DFT results

HSE06 run on HfZrO4 (space group Cmmm), S on O's site, on the 4j site with 2 Hf + 1 Zr neighbours at a mean 2.10 Å, with the pure elements as reservoirs (remark: not checked against measurements) finished: midgap formation energy = 4.61 eV, ground-state defect charge for E_F − E_V = E_g/2 = 0.00 e, defect formation energy ΔH_D,q (q = +4, E_F = E_V) = -3.43 eV, defect formation energy ΔH_D,q (q = 0, E_F = E_V) = 4.61 eV
HSE06 run on AlSb (space group F-43m), interstitial Ti, with the pure elements as reservoirs (remark: a lower state may be missing; a hybrid suits this metal reservoir poorly; not checked against measurements) finished: midgap formation energy = 0.87 eV, ground-state defect charge for E_F − E_V = E_g/2 = 1 e, defect formation energy ΔH_D,q (q = +2, E_F = E_V) = -0.26 eV, defect formation energy ΔH_D,q (q = +1, E_F = E_V) = -0.01 eV, defect formation energy ΔH_D,q (q = 0, E_F = E_V) = 1.64 eV
rev-vdW-DF2 with HSE06 band edges run on polar orthorhombic ZrO₂, Be dopant on a Zr site (BeZr), μ_i = μ_i(pure element) for every species (remark: not checked against measurements) finished: midgap formation energy = 5.17 eV, ground-state defect charge for E_F − E_V = E_g/2 = -2 e
rev-vdW-DF2 with HSE06 band edges run on c-Si, substitutional Ru (RuSi), μ_i = μ_i(pure element) for every species (remark: not checked against measurements) finished: midgap formation energy = 1.08 eV, ground-state defect charge for E_F − E_V = E_g/2 = 0.00 e
r2SCAN+rVV10 with HSE06 band edges run on wurtzite CdS (space group P6₃mc), O dopant on a S site (OS), μ_i = μ_i(pure element) for every species (remark: not checked against measurements) finished: midgap formation energy = -0.45 eV, ground-state defect charge for E_F − E_V = E_g/2 = 0.00 e
r2SCAN+rVV10 with HSE06 band edges run on 2H-WS₂, Cd dopant on a W site (CdW), μ_i = μ_i(pure element) for every species (remark: not checked against measurements) finished: midgap formation energy = 5.34 eV, ground-state defect charge for E_F − E_V = E_g/2 = -1 e
r2SCAN with HSE06 band edges run on tetragonal rutile SnO₂, Mg dopant on a Sn site (MgSn), μ_i = μ_i(pure element) for every species (remark: not checked against measurements) finished: midgap formation energy = 1.99 eV, ground-state defect charge for E_F − E_V = E_g/2 = -1 e
HSE06 run on 3C-SiC (space group F-43m), interstitial Al (Alᵢ), μ_i = μ_i(pure element) for every species (remark: a lower state may be missing; not checked against measurements) finished: midgap formation energy = 4.54 eV, ground-state defect charge for E_F − E_V = E_g/2 = 3 e, defect formation energy ΔH_D,q (q = +3, E_F = E_V) = 1.20 eV, defect formation energy ΔH_D,q (q = +2, E_F = E_V) = 2.79 eV, defect formation energy ΔH_D,q (q = +1, E_F = E_V) = 4.77 eV
rev-vdW-DF2 with HSE06 band edges run on h-BN (space group P63/mmc), Y on B's site, with the pure elements as reservoirs (remark: not converged with the cell's size; not checked against measurements) finished: midgap formation energy = 3.36 eV, ground-state defect charge for E_F − E_V = E_g/2 = 0.00 e
rev-vdW-DF2 with HSE06 band edges run on α-Si₃N₄, interstitial As (Asᵢ), μ_i = μ_i(pure element) for every species (remark: a lower state may be missing; not checked against measurements) finished: midgap formation energy = 5.21 eV, ground-state defect charge for E_F − E_V = E_g/2 = 0.00 e
HSE06 run on monoclinic ordered In₀.₁₂₅Al₀.₈₇₅N (space group Cm), Ta dopant on an Al site (TaAl), chemically ordered alloy, 4b position with a first shell of 4 N at a mean radius of 1.90 Å, each μ fixed at its elemental-phase value (remark: a hybrid suits this metal reservoir poorly; not checked against measurements) finished: midgap formation energy = 1.67 eV, ground-state defect charge for E_F − E_V = E_g/2 = 2 e, defect formation energy ΔH_D,q (q = +2, E_F = E_V) = -2.88 eV, defect formation energy ΔH_D,q (q = +1, E_F = E_V) = 0.27 eV, defect formation energy ΔH_D,q (q = 0, E_F = E_V) = 4.12 eV
HSE06 run on beta-Ga2O3 (space group C2/m), Bi on Ga's site, on the 4i site with 6 O neighbours at a mean 2.00 Å, with the pure elements as reservoirs (remark: not checked against measurements) finished: midgap formation energy = 3.95 eV, ground-state defect charge for E_F − E_V = E_g/2 = 0.00 e, defect formation energy ΔH_D,q (q = +2, E_F = E_V) = -0.16 eV, defect formation energy ΔH_D,q (q = +1, E_F = E_V) = 1.85 eV, defect formation energy ΔH_D,q (q = 0, E_F = E_V) = 3.95 eV
r2SCAN with HSE06 band edges run on macedonite (PbTiO₃), Na dopant on a Ti site (NaTi), μ_i = μ_i(pure element) for every species (remark: not checked against measurements) finished: midgap formation energy = 5.67 eV, ground-state defect charge for E_F − E_V = E_g/2 = -3 e
rev-vdW-DF2 with HSE06 band edges run on zircon-type ZrSiO₄, Sn dopant on a Zr site (SnZr), μ_i = μ_i(pure element) for every species (remark: not checked against measurements) finished: midgap formation energy = 6.51 eV, ground-state defect charge for E_F − E_V = E_g/2 = 0.00 e
HSE06 run on rhombohedral LaAlO₃ (space group R-3c), C dopant on an Al site (CAl), μ_i = μ_i(pure element) for every species (remark: not checked against measurements) finished: midgap formation energy = 8.06 eV, ground-state defect charge for E_F − E_V = E_g/2 = 1 e, defect formation energy ΔH_D,q (q = +1, E_F = E_V) = 5.35 eV, defect formation energy ΔH_D,q (q = 0, E_F = E_V) = 9.58 eV, defect formation energy ΔH_D,q (q = -1, E_F = E_V) = 13.92 eV
HSE06 run on rhombohedral BaTiO₃, Ge dopant on a Ba site (GeBa), μ_i = μ_i(pure element) for every species (remark: not checked against measurements) finished: midgap formation energy = 5.00 eV, ground-state defect charge for E_F − E_V = E_g/2 = 0.00 e, defect formation energy ΔH_D,q (q = +2, E_F = E_V) = 1.18 eV, defect formation energy ΔH_D,q (q = 0, E_F = E_V) = 5.00 eV